DFT results

Compound, Symmetry, Case, Functional, Remark, Result
Cd₃Hg₃S₄Se₂, #156, -, r²SCANh, -, calculated gap between the highest occupied and lowest unoccupied levels 0.690 eV
K3DyV2O8, P-3m1, -, AM05+U, not the ground state, largest single-site spin moment (m_max) 4.939 μ_B
Pd₄Al, #198, -, DFT (LDA), -, mean density of states in a window of roughly ±0.4 eV centred on EF 0.718 states/eV per atom
La₃Ag₂NiGaSn₂, #38, -, hybrid DFT (HSE06), -, ΔHf -0.59 eV/atom
Zr₃Nb₂Sn₃, #193, "cadmium on the tin site, sublattice concentration 1/12", hybrid DFT (HSE06), -, substitution energy 1.48 eV
GaAl₅P₃Sb₃, #25, -, LAK, -, conduction-band effective mass 0.37 m_0
LaCrF₆, #225, "neutral chromium on the lanthanum site, periodic cell with 32 atoms", BEEF-vdW, -, cell spin magnetic moment 15 μ_B; largest single-site spin moment (m_max) 2.874 μ_B
Co₂AuSe₄, #141, "neutral gold monovacancy, vs. pure elements, 28 atoms/cell", DFT-PBEsol, -, formation energy E_f 0.32 eV